According to PBE0, orthorhombic SrPbHf2O6 (strontium lead hafnium oxide) (space group Pmma, no. 51) (Pmma site ordering, fraction of unlike pairs = 33%) has a strong optical absorption onset E_onset at 10 μm⁻¹ of 6.049 eV, a reflectance R at λ = 589 nm of 12.58 %, a real refractive index (589 nm) of 2.099, a k at 589 nm of 0.000, a real refractive index (193 nm) of 2.986 and a k at 193 nm of 0.487.
At the PBEsol level, LuAlTa2O8 (space group P2) shows a strong optical absorption onset E_onset at 10 μm⁻¹ of 4.300 eV, a reflectance R at λ = 589 nm of 16.21 %, a real refractive index (589 nm) of 2.348, a k at 589 nm of 0.000 and a real refractive index (193 nm) of 1.986.
According to rev-vdW-DF2, orthorhombic SbNO2F6 (space group Cmmm, no. 65) (at p = 2 GPa) has a strong optical absorption onset E_onset at 10 μm⁻¹ of 4.175 eV, a reflectance R at λ = 589 nm of 6.424 %, a real refractive index (589 nm) of 1.679, a k at 589 nm of 0.000, a real refractive index (193 nm) of 1.917 and a k at 193 nm of 0.350.
According to HSE06, tetragonal SnGe2SiSe8 (space group P-4, no. 81) has a strong optical absorption onset E_onset at 10 μm⁻¹ of 2.875 eV, a reflectance R at λ = 589 nm of 25.63 %, a real refractive index (589 nm) of 3.050, a k at 589 nm of 0.000, a real refractive index (193 nm) of 1.952 and a k at 193 nm of 2.119.
According to RS-DDH, hexagonal YLiO2 (yttrium lithium oxide) (space group P63/mmc, no. 194) has a strong optical absorption onset E_onset at 10 μm⁻¹ of 6.596 eV, a reflectance R at λ = 589 nm of 6.836 %, a real refractive index (589 nm) of 1.708, a k at 589 nm of 0.000, a real refractive index (193 nm) of 2.104 and a k at 193 nm of 0.124.
At the HSEsol level, monoclinic Ba2SnO2Te2 (space group P21/m, no. 11) shows a strong optical absorption onset E_onset at 10 μm⁻¹ of 3.156 eV, a reflectance R at λ = 589 nm of 16.76 %, a real refractive index (589 nm) of 2.386, a k at 589 nm of 0.006, a real refractive index (193 nm) of 1.686 and a k at 193 nm of 1.602.
At the HSE06 level, chalcopyrite CuAlS2 (biaxial ε_∥ = -1%, (110) plane) shows a strong optical absorption onset E_onset at 10 μm⁻¹ of 4.207 eV, a reflectance R at λ = 589 nm of 17.84 %, a real refractive index (589 nm) of 2.463, a k at 589 nm of 0.000, a real refractive index (193 nm) of 2.322 and a k at 193 nm of 1.116. In the lab, unstrained CuAlS2 (chalcopyrite, I-42d) shows a refractive index of 2.4.
According to EV93, ZnGeP2 (space group Pmn21) has a strong optical absorption onset E_onset at 10 μm⁻¹ of 1.938 eV, a reflectance R at λ = 589 nm of 37.02 %, a real refractive index (589 nm) of 4.006, a k at 589 nm of 0.619, a real refractive index (193 nm) of 1.573 and a k at 193 nm of 2.603. When ZnGeP2 (chalcopyrite, I-42d) is measured, the refractive index is 3.09.